Computed values

When RhLiAg2H6 (space group P-3m1, no. 164) is calculated with DFT (LDA), the E_form is -0.15 eV atom⁻¹.
We ran r²SCAN+rVV10 on Hf2AlNaO6 (space group R3, no. 146) and found that its E_form is -3.37 eV atom⁻¹.
When Sc4CS3 (space group Cmmm) is calculated with PET-MAD-S 1.6 (machine-learned potential), the E_form is -1.89 eV atom⁻¹.
When Bi2Ca2Sr2S (space group I4/mmm, no. 139) is calculated with DFT (r2SCAN), the E_form is -1.50 eV atom⁻¹.
When AlCuSc2 (space group Amm2, no. 38) is calculated with hybrid DFT (HSE06), the E_form is -0.34 eV atom⁻¹.
When BaLuTe2 (space group R-3m) is calculated with hybrid DFT (HSE06) (remark: doubtful: it includes the strain energy of another functional's geometry), the E_form is -1.65 eV atom⁻¹.
When Ag2AuCu (space group P4/mmm) is calculated with rev-vdW-DF2 (remark: doubtful: it includes the strain energy of another functional's geometry), the E_form is 0.02 eV atom⁻¹.
When Zn2PtRhTi2 (space group P-6m2, no. 187) is calculated with DFT (r2SCAN), the E_form is -0.64 eV atom⁻¹.
We ran r²SCAN+D3(BJ) on Zn7CdTe8 (space group P3m1, no. 156) and found that its E_form is -0.52 eV atom⁻¹.
When Ga2InZnBa (space group Imm2, no. 44) is calculated with LAK (remark: doubtful: it includes the strain energy of another functional's geometry), the E_form is -0.40 eV atom⁻¹.
When GaAl3S4Te2 (space group Cm, no. 8) is calculated with revTPSS (remark: doubtful: it includes the strain energy of another functional's geometry), the E_form is -0.71 eV atom⁻¹.
We ran MACE-MPA-0 (machine-learned potential) on Ca2Zn4S5Se (space group P3m1) and found that its E_form is -1.08 eV atom⁻¹.
We ran DFT (r2SCAN) on YCoIn5 (space group P4/mmm) and found that its E_form is -0.31 eV atom⁻¹.
When HfSi (space group F-43m, no. 216) is calculated with r²SCAN-L (remark: doubtful: it includes the strain energy of another functional's geometry), the E_form is 0.43 eV atom⁻¹. Measurements on HfSi (Pnma) find a formation enthalpy of -142 kJ/mol (298 K).
We ran HSE06+D3(BJ) on SnHfS2Te2 (space group P3m1, no. 156) and found that its E_form is -0.85 eV atom⁻¹.
We ran DFT-PBEsol on In2Ga2BAs5 (space group I-4m2) and found that its E_form is -0.04 eV atom⁻¹.
We ran DFT-PBEsol on Ga8P7As (space group P3m1, no. 156) and found that its E_form is -0.39 eV atom⁻¹.
When RbKCs2Te2 (space group P-4m2, no. 115) is calculated with PBEsol+D3(BJ), the E_form is -0.99 eV atom⁻¹.
We ran hybrid DFT (HSE06) on Zn2Si (space group Immm) and found that its E_form is 0.28 eV atom⁻¹.
When Ba4SeS2Te (space group Pmmm, no. 47) is calculated with PET-MAD-S 1.6 (machine-learned potential), the E_form is -2.34 eV atom⁻¹.
We ran DFT (LDA) on ZnCd2Sn2Te5 (space group R3m, no. 160) (remark: doubtful: it includes the strain energy of another functional's geometry) and found that its E_form is -0.13 eV atom⁻¹.
We ran DFT-PBEsol on CrInO2 (space group R-3m, no. 166) and found that its E_form is -1.54 eV atom⁻¹.
We ran MACE-MPA-0 (machine-learned potential) on LiZn2ScO4 (space group I-42m) and found that its E_form is -2.27 eV atom⁻¹.
We ran PET-OMAD-S (machine-learned potential) on CdNa2S2 (space group P3m1, no. 156) and found that its E_form is -0.89 eV atom⁻¹.